We ran PBE0 on FeTeO4F (space group C2/c) (remark: not the ground state) and found that its largest local magnetic moment (spin contribution) is 4.101 Bohr magnetons.
We ran DFT-PBEsol on EuAg$_{5}$ (space group P6/mmm, hexagonal) and found that its largest local magnetic moment (spin contribution) is 6.592 Bohr magnetons.
When the (0001) surface of hexagonal Gd$_{2}$O$_{3}$ (space group P$\bar{3}$m1, trigonal) (17.9 Å slab) is calculated with DFT-PBE, the largest local magnetic moment (spin contribution) is 6.772 Bohr magnetons.
When ScBi2FeO6 (space group R3) is calculated with DFT-HSE06 (remark: not the ground state), the largest local magnetic moment (spin contribution) is 4.195 Bohr magnetons.
We ran optB86b-vdW+U on MnS (space group I-4m2) and found that its largest local magnetic moment (spin contribution) is 4.459 Bohr magnetons. As measured, MnS (α, Fm-3m) has an ordered moment of 5 μB (for Mn, low temperature, neutron diffraction).
We ran vdW-DF2 on LiCo2O4 (space group P2/m) and found that its largest local magnetic moment (spin contribution) is 0.465 Bohr magnetons.
When an ultrathin sheet of CdCl2-type CoCl$_{2}$ (thickness of 4 layers) is calculated with LDA (VWN), the largest local magnetic moment (spin contribution) is 2.486 Bohr magnetons.
We ran DFT-PBEsol on the point defect V$_\text{Sn}^{0}$ in ordered Sn$_{0.5}$Ge$_{0.5}$O$_{2}$ (space group Cmmm, orthorhombic) (cell size N$_{atoms}$ = 24) and found that its largest local magnetic moment (spin contribution) is 0.645 Bohr magnetons.
When the point defect As$_\text{S}$ in ordered AlSe$_{0.75}$S$_{0.25}$ (space group P3m1, trigonal) (25% As-doped) is calculated with r2SCAN+D4, the largest local magnetic moment (spin contribution) is 0.194 Bohr magnetons.
We ran DFT-r2SCAN on the (11$\bar{2}$0) surface of O3-type NaCrS$_{2}$ (space group R$\bar{3}$m, rhombohedral) (7.1 Å slab) and found that its largest local magnetic moment (spin contribution) is 2.842 Bohr magnetons.
When the point defect Mg$_\text{Bi}$ (site 2 of 2) in a sheet of Bi$_{2}$InSbS$_{2}$Te$_{4}$ (1/4 substitution) is calculated with r2SCAN+rVV10, the largest local magnetic moment (spin contribution) is 0.095 Bohr magnetons.
When a neutral Ba interstitial in BaThBr6 (space group Pmma) (32-atom cell) is calculated with rVV10, the largest local magnetic moment (spin contribution) is 0.329 Bohr magnetons.
We ran DFT-r2SCAN on a Cu substitutional on Mg (next to 2 As and 3 Br) in hexagonal Mg₄AsBr₃Cl₂ (space group P6̄2m) (Cu doping level: 12.5%) and found that its largest local magnetic moment (spin contribution) is 0.355 Bohr magnetons.
We ran WC on a thin (010)-oriented layer of NiCu$_{2}$ (t ≈ 11 Å, outermost Cu atoms replaced with Ag) (remark: doubtful) and found that its largest local magnetic moment (spin contribution) is 0.346 Bohr magnetons.
We ran DFT-r2SCAN on a neutral Al vacancy (site 1 of 3) in InAl5N6 (space group R3) (24-atom cell) (remark: doubtful) and found that its largest local magnetic moment (spin contribution) is 0.525 Bohr magnetons.
We ran DFT-HSE06 on In$_{2}$MnFeO$_{6}$ (space group P$\bar{6}$m2, hexagonal) (remark: not the ground state) and found that its largest local magnetic moment (spin contribution) is 3.969 Bohr magnetons.